Within HSE06 on r2SCAN geometries, an O atom (neighbours Zn at 1.90 Å (which has 4 O), In at 2.04 Å (4 O), In at 2.15 Å (5 O); 2.36 Å from the defect) at an O vacancy with one H 4.1 Å away (charge 0; as H on metal; the missing O was bonded to 2 In and 1 Zn; the metals nearest to the vacant site are In at 1.8 Å, In at 1.9 Å, Zn at 2.2 Å, Zn at 2.5 Å and In at 3.5 Å) in low-density a-InGaZnO4 (ρ = 5.24 g/cm³) (remark: not checked against measurements; a learned potential made the glass; this form is never the stable one in HSE06) is found to have a ¹⁷O Fermi contact term of -40.1 MHz, a smallest-magnitude principal component of the oxygen-17 hyperfine interaction of -23.6 MHz, a ¹⁷O hyperfine tensor eigenvalue of second-largest magnitude of -23.9 MHz and a ¹⁷O hyperfine coupling A_zz (largest-magnitude principal value) of -72.9 MHz.